DFT results

- α-CaB<sub>2</sub>H<sub>8</sub> (Fddd), Vac<sub>H</sub><sup>×</sup> (site 1 of 2), 44-atom cell: DFT (PBEsol) net spin magnetic moment per cell 1 Bohr magnetons